La5As4P in I4/mmm / HSE06 (remark: doubtful: it includes the strain energy of another functional's geometry) / heat of formation -1.83 eV per atom
monoclinic BaCF in C2/m, no. 12 / HSE06+BSE / binding energy E_b of the lowest-energy direct exciton 1.339 eV / BSE refractive index at 589 nm 1.829